DFT results

- Ta4Mo2Zn3Ga in Amm2: PET-OMAD-S (machine-learned potential) (remark: doubtful: the cell and its end members may not have kept one structure) energy of mixing from Ta2MoGa2 and Ta2MoZn2 in the P4/mbm structure -10.47 meV/atom